r2SCAN+rVV10 predicts that the reaction O-H* + TaCl5 → O-TaCl4* + HCl on a-SiO2 slab with 4.1 surface OH per nm² (surface cell area 1.45 nm²) (remark: one patch of a glass that a learned potential made; the saddle may be that of another motion; the slab has a lower form) has a H–Cl separation at the saddle point for the bond that forms of 1.29 angstrom, a Ta–O separation at the saddle point for the bond that forms of 1.92 angstrom, an O–H separation at the saddle point for the bond that breaks of 2.29 angstrom, a Ta–Cl separation at the saddle point for the bond that breaks of 4.30 angstrom, a lower limit of the transition-state imaginary frequency of 164 1/cm and a ΔE_ZPE of the transition state with respect to the isolated reactants of -0.12 eV.